With r²SCAN, we obtain for Er3CuAl3Si2 in P-62m a formation enthalpy of -0.70 eV atom⁻¹.
Calculations on a (001)-oriented surface of anti-Ruddlesden-Popper Ca4Sb2O in I4/mmm, tetragonal with the study of adsorption in HSE06 (starting from r2SCAN+rVV10's structures) (remark: at this coverage) yield a hydrogen adsorption energy calculated with the HSE06 hybrid functional of 1.35 eV.
With r²SCAN, we obtain for a (310)-oriented surface of VFe3Si2 in C2/m, monoclinic a surface energy γ of 2.24 J/m^2.
Calculations on Sc4V23HgGe24 in C2 with r²SCAN yield a magnetization M of 0.01 μB per atom.
Calculations on Bi2TiO5 in Cmc21 with r²SCAN yield a magnetization M of 0.00 μB per atom.
With r2SCANh, we obtain for Cu2BeGeS4 in I-42m, tetragonal a magnetization M of 0.00 μB per atom.
Calculations on FeCo3 in Fm-3m with r²SCAN yield a magnetization M of 2.14 μB per atom.
Calculations on La2NiBi in Pnma with r²SCAN yield a V/N of 29.3 Å3/atom.
Calculations on Sr16Zn16BBi32 in P4/mmm, tetragonal (ISPIN = 1) with r2SCAN+rVV10 yield a formation enthalpy of -0.48 eV atom⁻¹.
With r²SCAN, we obtain for the (100) surface of CuMg17Zn9O27 in Cm a surface energy γ of 0.94 J/m^2.
Calculations on HfCoGe in Pnma with r²SCAN yield a magnetization M of 0.31 μB per atom.
Calculations on ordered SbTe0.5S2.5 in P21/m, monoclinic with r2SCAN+rVV10 yield a magnetization M of 0.00 μB per atom.